## Ag at the Σ11 (332)[1-10] symmetric tilt grain boundary in bcc Mo, 1.07 solute atoms per nm²
r²SCAN results
remark: this method missed its lab check
impurity segregation energy at its preferred segregation site, relative to its preferred site in bulk molybdenum (negative if bound): -1.02 eV